Simulation summary

At the r²SCAN+rVV10 level, Tl$_{3}$BiBr$_{6}$ (thallium bismuth bromide) in P4$_{2}$/m shows a magnetic moment per atom of 0.00 μ_B/atom.
At the PBEsol level, LiAlSiS$_{4}$ in I$\bar{4}$ shows a maximum longitudinal piezoelectric stress coefficient e of 0.15 C/m2, a highest effective piezoelectric coefficient d$_{33}$ along any direction of 4.7 pC/N, a highest longitudinal piezoelectric g coefficient of 72.5 mV m/N, an orientation-optimized shear piezoelectric coefficient of 11.1 pC/N, a d$_{h}$ of 0.0 pC/N and a largest squared coupling factor for thickness-extensional (TE) vibration of a plate of 0.5 %.
According to r²SCAN, LiBiF$_{6}$ (lithium bismuth fluoride) in R$\bar{3}$ has an enthalpy of formation of -2.36 eV per atom.
According to perturbation theory (r²SCAN), MoSeS in P$\bar{6}$m2 (temperature: 300, bands: hse06, carriers: holes, doping: 19) has an ε$_{inf}$ specified in the AMSET settings of 12.5.
According to optB86b-vdW, K$_{2}$(NH$_{3}$)H$_{2}$ in Cm has an enthalpy of formation of -0.28 eV per atom.
At the r²SCAN with independent particles and HSE06's gap, at 589 nm level, LiCa$_{3}$NbN$_{4}$ (lithium calcium niobium nitride) in C2/c shows a birefringence at 589 nm (if below the direct band gap) of 0.077 and a n at 589 nm (for ħω < direct E$_{g}$) of 2.40.
According to r²SCAN+rVV10, CsHgSiTe$_{3}$ in C2/m has a computed minimum direct energy gap of 1.15 eV.
At the PBEsol level, MgPt2Sn2 in P-4m2 (wavelength: 633, thickness: 10) shows a lowest plasma energy E$_{p}$ over electric-field directions of 5.61 eV, a reflectance (633 nm) of 76 %, a Q$_{LSP}$ (−ε′/ε″) at 633 nm of 1.53, a CIE 1976 lightness (L*) of 88, an a* (+ red, − green) of -6 and a CIE b* of 18.
According to r²SCAN, LiPaP2 in Pbcn has a magnetic moment per atom of 0.00 μ_B/atom.
According to r²SCAN, BiGeSbO6 in P312 has an enthalpy of formation of -1.61 eV per atom.
At the r²SCAN level, AgCuZnO$_{4}$ (silver copper zinc oxide) in Imma shows a magnetic moment per atom of 0.00 μ_B/atom.
At the r²SCAN+rVV10 level, MgIr3B4 in P63/m shows a current spin polarization (I$_{maj}$ − I$_{min}$)/(I$_{maj}$ + I$_{min}$) of 0.0 %, a v$_{F}$ (rms) of 3.56 10⁵ m/s, a minimum plasma frequency over all directions of 2.11 eV, an electron mean free path–resistivity product λρ_0 of 22.0 10⁻¹⁶ Ω m², a ρ × λ (best axis) of 12.0 10⁻¹⁶ Ω m² and a ρλ along the worst axis of 37.7 10⁻¹⁶ Ω m².
According to a fit to the RPA's screening (on r²SCAN's bands), Hg2SiTe4 in I-4 has a range-separation parameter μ of 1.16 Å⁻¹.
According to r²SCAN, NaAsF$_{6}$ in Cm has a volume of 15.4 Å^3/atom.
According to r²SCAN+rVV10, BaCdO2 in R-3m has a magnetic moment per atom of 0.00 μ_B/atom.
At the HSE06 level, Zn$_{2}$BeTe$_{3}$ (zinc beryllium telluride) in Imm2 shows a volume of 26.6 Å^3/atom.